ordered RuGe₀.₅Si₀.₅ (Pmn2₁) by DFT-PBE → minimum optical phonon frequency ω_min at the Γ point (imaginary modes negative) 119.5 cm^-1
Hg₄SSeTe₂ (R3m) by Stillinger-Weber (force field) → minimum optical phonon frequency ω_min at the Γ point (imaginary modes negative) 28.39 cm^-1
TiSiO₄ (P-6m2), uniaxial strain ε = +1% along [11-20] by rigid-ion Morse (force field) → strain energy 0.604 meV/atom, applied uniaxial stress (σ > 0 for tension) 0.973 GPa
RbAgF₃ (Pm-3m), +1% strain along [111], no Poisson relaxation by DFT (LDA) → electronic DOS in a window of about ±0.2 eV centered on the Fermi energy 0.260 states/eV per atom, strain energy 0.494 meV/atom, applied uniaxial stress (σ > 0 for tension) 0.992 GPa
Li₂AsTaO₆ (R3) by DFT-PBE → cell volume per atom 10.8 Å^3/atom
TaPtSe₄ (C2/m) by PBE+D3(BJ) → cell volume per atom 21.7 Å^3/atom
SnO₂ (Pbca) by HSEsol → calculated Eg^dir 2.897 eV [experimental value: SnO2 (P42/mnm): band gap = 3.6 eV (n-type)]
RuIrSi₄ (R-3m), (0001) plane strained biaxially by -0.5% by DFT-PBE → (0001) out-of-plane strain 0.860 %
PbCdTe2 (R-3m) by DFT-PBEsol → cell volume per atom 29.8 Å^3/atom
ScIn₂GaO₆ (R3), +2% strain along [1-100], no Poisson relaxation by DFT (LDA) → calculated band gap Eg 2.25 eV
Pb₂GaTaN₄ (P4mm) by DFT-PBEsol → crystal density 10.21 g/cm^3, average nearest-neighbour interatomic distance 2.056 Å, a-axis length 3.900 Å, c 7.713 Å, Pb-site bond distance averaged over the first neighbor shell 2.618 Å
PdPt₅ (P-6m2) by revPBE (remark: doubtful: it includes the strain energy of another functional's geometry) → E_form 0.04 eV atom⁻¹